Simulation summary

CH3 on Ir(211) with 1.6 preadsorbed MeCp ligands per nm², 1.82 nm² cell; rev-vdW-DF2; d_min(C–Ir), adsorbate C to surface Ir: 2.10 Å; d_min(H–Ir), adsorbate H to surface Ir: 1.88 Å; maximum C-H bond length within the adsorbate: 1.19 Å